Calculated properties

BiClO₃Se in No. 19 by r²SCAN -> stiffness matrix element C44 27.1 GPa, stiffness matrix element C55 24.5 GPa, stiffness matrix element C66 21.0 GPa
Pr₂Rh₃Si in No. 166 by r²SCAN -> Bader volume averaged over Pr sites 18.5 Å³, Bader volume averaged over Rh sites 19.3 Å³, Bader volume averaged over Si sites 15.3 Å³
FePdSn₂Ta₂ in No. 122 by r²SCAN -> principal component of the electric field gradient at the tantalum site -7.23 ×10²¹ V/m², ηQ(Ta) 0.73, size of the Ta NMR quadrupolar coupling CQ 554 MHz, highest zero-field quadrupole resonance frequency of the Ta nuclei 112 MHz, principal component of the electric field gradient at the iron site 0.82 ×10²¹ V/m², ηQ(Fe) 0.00
Ba₂Cu₂F₇ in No. 2 by r²SCAN -> formation energy per atom -2.93 eV atom⁻¹
C32H28Cl4CuN6O2 in P-1 by r2SCAN+rVV10 shifted to the HSE06 gap -> threshold energy for direct absorption of 1 per micrometer 4.27 eV, theoretical onset energy in excess of the band gap Eg 1.01 eV, threshold energy for direct absorption of 10 per micrometer 4.66 eV, coefficient of direct absorption for 589 nm light 0.00 per μm, ideal solar conversion efficiency of a 0.5 micron thick PV cell without phonon-assisted absorption 0.2 %
H₉KMg₃Rb₂ in No. 166 by r2SCAN shifted to the HSE06 gap -> n∞ 1.73, optical permittivity ε_opt 2.99, refractive index at 589 nm 1.77, long-wavelength refractive-index anisotropy 0.018, 589 nm birefringence 0.021, νd 25
FFeNbO₃ in No. 11 by r2SCAN+U -> Pugh ratio (K/G) 2.55, longitudinal wave velocity 6.25 km s⁻¹, transverse acoustic velocity 3.17 km s⁻¹, average sound velocity 3.55 km s⁻¹, Debye temp. 456 K, theoretical minimum κL 1.3 W m⁻¹ K⁻¹
AlLaZn in No. 46 by r²SCAN -> product of resistivity and electron mean free path along the least favourable axis 54.1 ×10⁻¹⁶ Ω m²